Computed values

WC run on Pt3B (P6_322, No. 182), phosphorus substituting for boron, substitution level 1/6 finished: electronic density of states near the Fermi level (within about 0.4 eV) = 0.466 states/eV per atom
SevenNet-0 (machine-learned potential) run on Sr2Au4AgSn3 (P-4m2), neutral Au-on-Sn antisite (4-fold site), 30-atom cell, from the pure elements finished: ΔEf = 0.44 eV
HSE12+SOC run on Au2La3As4, thin (010)-oriented layer, roughly 8 angstroms thick, using the ordered phase's crystallographic axes finished: computed electronic band gap = 0.00 eV
HSE06 run on Rh3Ca2P (R-3m, No. 166), neutral calcium antisite on the rhodium site, calculated in a cell of 24 atoms finished: electronic density of states near the Fermi level (within about 0.4 eV) = 0.328 states/eV per atom
HSE06 run on TiSrF6, thin (110)-oriented layer, ~9 Å thick, indexed on the ordered crystal's axes, outermost F replaced by Cl finished: IP = 6.47 eV
SG4 run on Cu2MgSr (P6_3/mmc, No. 194), neutral missing copper atom, supercell size: 32 atoms, reference: pure elements (remark: doubtful: it includes the strain energy of another functional's geometry) finished: ΔEf = 0.42 eV
HISS run on PtNi3Ti4Ge4 (P-43m, No. 215) finished: hole conductivity effective mass (directional harmonic mean) = 0.616 m_0, G_VRH = 91.42 GPa, modulus of elasticity (Hill average) = 233.9 GPa, maximum phonon frequency at Γ (simulation cell) = 326.2 cm^-1, mixing energy relative to TiPtGe and TiNiGe in the F-43m structure = 21.97 meV atom⁻¹, Hill-averaged Poisson ratio = 0.279
DD-RSH-CAM run on HgB2C8N8 (P-3m1), neutral B vacancy, 38-atom cell finished: net μ_spin per cell = 1 μB, maximum site-projected spin moment = 0.630 μB
mBEEF run on Sc2WBiO8 (Cmmm), neutral Bi-on-Sc antisite, 24-atom cell, from the pure elements (remark: doubtful: it includes the strain energy of another functional's geometry) finished: ΔEf = 7.38 eV
PBEsol+SOC run on IrBa3O6 (C2/m, No. 12) finished: total magnetic moment per atom = 0.23 μB per atom
r2SCAN run on Pb2In3GaO8 (R-3m) finished: E_f = -1.68 eV atom⁻¹
r2SCAN run on InNi5Ca (C2/m, No. 12), silver substituting for nickel (6-fold site), substitution level 1/30 finished: substitution energy E_sub = 0.48 eV
r2SCAN run on Ca3Ga4Si2 (C2/m), (110) surface, 7.8 Å film finished: surface energy = 1.12 J m⁻²
r2SCAN run on (001)-oriented NiRuGeSi surface (P2_1, No. 4), slab thickness = 13.9 Å finished: work function φ = 4.48 eV
N12 run on ordered Sr0.8Ca0.2Te (I4/mmm, No. 139) (remark: doubtful) finished: electron effective mass = 0.35 m_0
HSE06 run on Mg2Si (Pnma, No. 62), aluminum substituting for silicon, substitution level 1/16 finished: substitution energy E_sub = 0.99 eV